Computed values

interstitial H at the (110) twin boundary in monoclinic HfO2, q = +1, 1 solute atom per 1.15 nm²
functional: DFT-PBEsol
remark: not checked against measurements; no finite-size charge correction
segregation energy from an interstitial site in bulk HfO2 (negative if bound) (most stable site): -0.23 eV